Calculated properties

Compound & Symmetry & System & Method & Remark & Result \\
\hline
Hf$_5$Co$_2$Pt & Fmmm & point defect $\mathrm{Au_{Pt}}$, substituted fraction x = 1/4 & HSE12s & - & density of states within about 0.4 eV of the Fermi energy 0.811 states/eV per atom \\
Mg$_{11}$MnB$_4$N$_{12}$ & Amm2 & long dopant–dopant distance & r²SCAN+rVV10 & doubtful: the cell, or its vacuum, may be too small for this result & pairwise interaction energy ΔE$_{int}$ (positive = repulsive) 0.053 eV \\
Sc$_2$RuZn$_4$ & P4/nmm & point defect $\mathrm{Zr_{Sc}}$ (10-fold site), substituted fraction x = 1/8 & vdW-DF2 & - & substitution energy E$_{sub}$ 0.41 eV \\
t-LaNbO$_4$ & - & (1 0 1) face, film thickness 9.7 Å & DFT (PBEsol) & - & E$_{vac}$ − E$_{CBM}$ 1.35 eV \\
Zr$_2$S$_3$ & R-3 & (11-20) face, film thickness 6.1 Å & DFT-LDA & - & density of states within about 0.2 eV of the Fermi energy 0.397 states/eV per atom \\
Zr$_5$Al & P-62m & - & HSE06 hybrid DFT & doubtful: it includes the strain energy of another functional's geometry & formation energy from the elements -0.15 eV atom⁻¹ \\
Al2PAs & Pca21 & S substituting for As, 1 in 8 & r2SCAN meta-GGA & - & total spin magnetic moment of the cell 1 μB; maximum local spin moment 0.132 μB \\
Pd$_4$Au$_3$Sn & I4/mmm & (1 0 0) face, film thickness 8.4 Å & HSE06 hybrid DFT & - & computed VBM–CBM gap 0.00 eV \\
Zr$_3$S$_5$Te & P31m & - & PET-MAD-S 1.6+D3(BJ) (machine-learned potential) & - & lowest optical phonon frequency at Γ (imaginary shown as negative) 64.02 cm^-1 \\
Co$_3$LiGa$_2$ & P4/mmm & - & HSE06 hybrid DFT & doubtful & atomic volume 12.8 Å³/atom \\
Pt$_{11}$Al$_5$ & P2/m & point defect $\mathrm{Pd_{Pt}}$ (site 1 of 7), substituted fraction x = 1/22 & DFT (PBEsol) & - & substitution energy E$_{sub}$ 0.05 eV \\
MgZnS$_2$ & Pmc2$_1$ & (0 1 0) face, film thickness 20.3 Å & PBEsol+D3 & - & computed smallest direct gap 2.526 eV \\
Zr$_2$TiCu & P4/mmm & (1 1 0) face, film thickness 10.8 Å & DFT (PBEsol) & doubtful & density of states within about 0.2 eV of the Fermi energy 1.308 states/eV per atom \\
Au$_7$Ag$_6$ & R-3m & (10-11) face, film thickness 4.6 Å & HSE06 hybrid DFT & doubtful: it includes the strain energy of another functional's geometry & γ$_{surf}$ 0.80 J m⁻² \\
YSc2PtGa3Ge2 & Amm2 & neutral Ge vacancy, 36-atom cell & HSE06 hybrid DFT & - & density of states within about 0.4 eV of the Fermi energy 0.309 states/eV per atom \\
InGa$_2$Al$_5$N$_8$ & Pmm2 & neutral point defect $\mathrm{v_{N}}$ (site 3 of 6), cell size N$_{atoms}$ = 32 & DFT-LDA & - & computed width of the largest electronic gap close to E$_F$ 1.380 eV; computed electronic gap between occupied and empty levels 0.000 eV \\
KCaBr$_3$ & R-3 & (10-11) face, film thickness 12.5 Å & HSE06 hybrid DFT & - & average nearest-neighbor distance ⟨d$_{NN}$⟩ 2.924 Å; extent of the slab's atomic coordinates along the surface normal 12.18 Å; shortest interatomic distance 2.746 Å \\
ZrS & P4/nmm & - & GFN1-xTB (tight binding) & - & density of states within about 0.4 eV of the Fermi energy 2.426 states/eV per atom \\
SnGe$_5$Se$_3$Te$_3$ & Cm & point defect $\mathrm{Bi_{Se}}$ (next to 6 Ge), substituted fraction x = 1/9 & r2SCAN meta-GGA & - & length of lattice vector a 14.97 Å; lattice constant b 4.112 Å; unit-cell parameter c 12.15 Å; ⟨d$_{NN}$⟩ (dopant site, 6-fold coordination) 3.008 Å; relative change in volume per atom 0.497 % \\
IrO$_3$ & R-3c & - & r2SCAN meta-GGA & - & density of states within about 0.2 eV of the Fermi energy 0.456 states/eV per atom \\
KTe & P-62m & - & r²SCAN+rVV10 & - & computed width of the largest electronic gap close to E$_F$ 0.511 eV; computed electronic gap between occupied and empty levels 0.511 eV \\
SrIrNiZn & R3m & (11-20) surface, 8.4 Å film & HSEsol & - & work function φ 3.72 eV \\
SrNiAl$_2$ & R3m & (11-20) face, film thickness 6.3 Å & DFT (PBEsol) & - & work function φ 3.30 eV \\
alpha-CuInSe$_2$ & - & point defect $\mathrm{Bi_{In}}$, substituted fraction x = 1/8 & HSE06 hybrid DFT & doubtful: it includes the strain energy of another functional's geometry & substitution energy E$_{sub}$ 1.66 eV \\